[transition-state theory with Eckart tunneling on ωB97M-V//ωB97X-D3(BJ)] bimolecular gas-phase abstraction step O + Nb(CH3O)5 → Nb(CH3O)4(HCHO) + OH (remark: not checked against measurements; overstated, as the saddle lies below the reactants): log10 of the rate constant in cm³ molecule⁻¹ s⁻¹ (100 °C, high-pressure limit) = -9.8, log10 of the rate constant in cm³ molecule⁻¹ s⁻¹ (200 °C, high-pressure limit) = -10.3, log10 of the rate constant in cm³ molecule⁻¹ s⁻¹ (300 °C, high-pressure limit) = -10.7, log10 of the rate constant in cm³ molecule⁻¹ s⁻¹ (400 °C, high-pressure limit) = -11.0
[transition-state theory with Eckart tunneling on ωB97M-V//ωB97X-D3(BJ)] ligand-exchange reaction (cod)Pt(CH3)2 + GeH4 → (cod)PtH(CH3) + GeH3CH3 in the gas phase, cod: 1,5-cyclooctadiene (remark: not checked against measurements): log10 of the rate constant in cm³ molecule⁻¹ s⁻¹ (100 °C, high-pressure limit) = -31.3, log10 of the rate constant in cm³ molecule⁻¹ s⁻¹ (200 °C, high-pressure limit) = -27.7, log10 of the rate constant in cm³ molecule⁻¹ s⁻¹ (300 °C, high-pressure limit) = -25.4, log10 of the rate constant in cm³ molecule⁻¹ s⁻¹ (400 °C, high-pressure limit) = -23.7
[transition-state theory with Eckart tunneling on PBE0-D3(BJ)//ωB97X-D3(BJ)] gas-phase abstraction pathway from Nb(CH3O)5 + CH3 to Nb(CH3O)4(HCHO) + CH4 (remark: not checked against measurements): log10 of the rate constant in cm³ molecule⁻¹ s⁻¹ (100 °C, high-pressure limit) = -16.7, log10 of the rate constant in cm³ molecule⁻¹ s⁻¹ (200 °C, high-pressure limit) = -16.2, log10 of the rate constant in cm³ molecule⁻¹ s⁻¹ (300 °C, high-pressure limit) = -15.7, log10 of the rate constant in cm³ molecule⁻¹ s⁻¹ (400 °C, high-pressure limit) = -15.4
[transition-state theory with Eckart tunneling on PBE0-D3(BJ)//ωB97X-D3(BJ)] vapor-phase conversion of CrO2Cl2 and SiH2Cl2 into CrH(O)2Cl and SiHCl3 by exchange of ligands (remark: not checked against measurements): log10 of the rate constant in cm³ molecule⁻¹ s⁻¹ (100 °C, high-pressure limit) = -28.0, log10 of the rate constant in cm³ molecule⁻¹ s⁻¹ (200 °C, high-pressure limit) = -25.3, log10 of the rate constant in cm³ molecule⁻¹ s⁻¹ (300 °C, high-pressure limit) = -23.5, log10 of the rate constant in cm³ molecule⁻¹ s⁻¹ (400 °C, high-pressure limit) = -22.2
[transition-state theory with Eckart tunneling on ωB97M-V//ωB97X-D3(BJ)] oxidative addition Ru(CH2CHCHCH2)(CO)2(g) + CH3CH2I(g) → Ru(CH2CHCHCH2)(C2H5)I(CO)2(g) (remark: this method missed its lab check on rates; may be far slower at low pressure; backside and radical paths weren't searched): log10 of the rate constant in cm³ molecule⁻¹ s⁻¹ (100 °C, high-pressure limit) = -24.8, log10 of the rate constant in cm³ molecule⁻¹ s⁻¹ (200 °C, high-pressure limit) = -22.9, log10 of the rate constant in cm³ molecule⁻¹ s⁻¹ (300 °C, high-pressure limit) = -21.6, log10 of the rate constant in cm³ molecule⁻¹ s⁻¹ (400 °C, high-pressure limit) = -20.7
[transition-state theory with Eckart tunneling on r2SCAN-D4//ωB97X-D3(BJ)] gas-phase abstraction pathway from Si(CH3)4 + CH3 to Si(CH2)(CH3)3 + CH4: log10 of the rate constant in cm³ molecule⁻¹ s⁻¹ (100 °C, high-pressure limit) = -16.3, log10 of the rate constant in cm³ molecule⁻¹ s⁻¹ (200 °C, high-pressure limit) = -15.5, log10 of the rate constant in cm³ molecule⁻¹ s⁻¹ (300 °C, high-pressure limit) = -14.9, log10 of the rate constant in cm³ molecule⁻¹ s⁻¹ (400 °C, high-pressure limit) = -14.5
[transition-state theory with Eckart tunneling on ωB97M-V//ωB97X-D3(BJ)] the gas-phase protolysis SiBr(NH2)3 + NH3 → Si(NH2)4 + HBr (remark: this method missed its lab check on rates): log10 of the rate constant in cm³ molecule⁻¹ s⁻¹ (100 °C, high-pressure limit) = -21.5, log10 of the rate constant in cm³ molecule⁻¹ s⁻¹ (200 °C, high-pressure limit) = -19.9, log10 of the rate constant in cm³ molecule⁻¹ s⁻¹ (300 °C, high-pressure limit) = -18.8, log10 of the rate constant in cm³ molecule⁻¹ s⁻¹ (400 °C, high-pressure limit) = -18.1
[transition-state theory with Eckart tunneling on r2SCAN-D4//ωB97X-D3(BJ)] the gas-phase oxygen transfer CuI + N2O → CuOI + N2 (remark: the same calculation in ωB97M-V missed its lab check on rates; spin-contaminated; a lower saddle may exist; needs a change of spin, so may be far slower; a far lower saddle may exist): log10 of the rate constant in cm³ molecule⁻¹ s⁻¹ (100 °C, singlet path, high-pressure limit) = -20.2, log10 of the rate constant in cm³ molecule⁻¹ s⁻¹ (200 °C, singlet path, high-pressure limit) = -18.5, log10 of the rate constant in cm³ molecule⁻¹ s⁻¹ (300 °C, singlet path, high-pressure limit) = -17.3, log10 of the rate constant in cm³ molecule⁻¹ s⁻¹ (400 °C, singlet path, high-pressure limit) = -16.5